Computed values

Q: What does DFT-PBEsol give for Tl3AsSe3 (space group R3m) (+2.25% uniaxial strain along [1-100], other dimensions held)?
A: The energy relative to the unstrained cell is 0.906 meV/atom and the uniaxial stress, positive in tension is 0.548 GPa.

Q: What does DFT-r2SCAN give for Rh5V4Nb (space group P4/mmm) (+1.2% uniaxial strain along [100])?
A: The lattice constant c is 18.27 Å, the density is 9.653 g/cm³, the mean distance to the nearest neighbour is 2.641 Å, the shortest distance from Nb to its first shell of neighbours is 2.745 Å, the longest distance from Nb to its first shell of neighbours is 2.825 Å and the mean transverse strain is -0.331 %.

Task: estimate the PBE0 result for Cu2BiScSe4 (space group I-42m).
Answer: computed smallest direct gap 2.550 eV and median energy of the optical transitions 4.735 eV

Task: estimate the vdW-DF2 result for Pt3CoFe2 (space group Cmmm).
Answer: density of states within about 0.4 eV of the Fermi level 0.975 states/eV per atom, spin polarisation near the Fermi level -41.62 % and largest spin moment on one atom 2.887 μB

Q: What does SevenNet-0 (machine-learned potential) give for SnTiBa2O6 (space group Fm-3m)?
A: The volume is 13.9 Å³/atom.

Q: What does DFT-r2SCAN give for NiPt12Re3 (space group P4/mmm)?
A: The computed band gap is 0.00 eV.

Q: What does WC give for alpha-elemental iron (spins up-up-down)?
A: The magnetic moment is 0.70 μB/atom.
Measurements on Fe (bcc, Im-3m) find a saturation moment per atom of 2.2 μB.

Q: What does MS2 give for LaZn2Si2 (space group P4/mmm)?
A: The density of states within about 0.2 eV of the Fermi level is 0.306 states/eV per atom.

Q: What does PET-OMAD-S (machine-learned potential) give for Ni3CuV4 (space group Fmm2) (+1.5% biaxial strain in the (001) plane)?
A: The volume is 11.8 Å³/atom.

Q: What does OFR2 give for Pd7Ag4 (space group C2/m)?
A: The computed band gap is 0.00 eV.

Q: What does DFT-PBEsol give for Sn2In4FeSc2 (space group I4/mmm)?
A: The formation energy is -0.27 eV/atom.

Task: estimate the PBEsol+SOC result for PuO (space group R-3m) (+0.8% uniaxial strain along [1-100]) (remark: doubtful).
Answer: density of states within about 0.4 eV of the Fermi level 1.603 states/eV per atom

Q: What does DFT-PBEsol give for Pt5PbGe (space group P4/mmm) (remark: without LO-TO splitting)?
A: The highest zone-center phonon is 248 cm-1.

Task: estimate the HSE06+D3 result for antimonyl bromide (space group P4/nmm).
Answer: onset of strong absorption (10 per μm) 3.861 eV, reflectance at 589 nm 19.60 %, refractive index at 589 nm 2.589, extinction coefficient at 589 nm 0.000, refractive index at 193 nm 2.296 and extinction coefficient at 193 nm 2.315

Task: estimate the DFT-r2SCAN result for Zn2HgPb2Te5 (space group R3m).
Answer: formation energy -0.35 eV/atom

Q: What does TM give for SbAs3Te6 (space group P2_1/m) (+2.4% biaxial strain in the (001) plane)?
A: The computed band gap is 0.37 eV.